When monoclinic O5TaV(010) (space group P21/m, monoclinic) (5.6 Å slab) is calculated with PBEsol, the E_surf is 0.56 J m⁻².
When monoclinic Al3GaPSb3(010) (space group Cm, monoclinic) (10.6 Å slab) is calculated with PET-MAD-S 1.6 (machine-learned potential), the E_surf is 0.63 J m⁻².
Experimentally, NaCl (Fm-3m) has a surface energy of 0.3 J/m² (experimental). We ran PBE on rock-salt sodium chloride(110) (space group Fm-3m, cubic) (6.0 Å slab) and found that its E_surf is 0.33 J m⁻².
When orthorhombic AsCs2PZr(010) (space group Immm, orthorhombic) (10.7 Å slab) is calculated with r²SCAN+SOC (remark: doubtful: it includes the strain energy of another functional's geometry), the E_surf is 0.26 J m⁻².
We ran LDA on monoclinic Ag2CuSn(010) (space group P21/m, monoclinic) (4.5 Å slab) (remark: doubtful: it includes the strain energy of another functional's geometry) and found that its E_surf is 0.99 J m⁻².
We ran LDA (VWN) on B2 CoGa(110) (16.3 Å slab) (remark: doubtful: it includes the strain energy of another functional's geometry) and found that its E_surf is 1.92 J m⁻².
Experiment gives the (110) surface of GaP (F-43m) a surface energy of 0.94 J/m² ((110) face, fracture energy, fracture experiments). When cubic gallium phosphide(110) (9.6 Å slab) is calculated with rSCAN (remark: doubtful: it includes the strain energy of another functional's geometry), the E_surf is 0.91 J m⁻².
We ran PET-OMat-S (machine-learned potential) on orthorhombic ordered Zr0.5Ti0.5Si(010) (space group Pmc21, orthorhombic) (10.3 Å slab) and found that its E_surf is 2.13 J m⁻².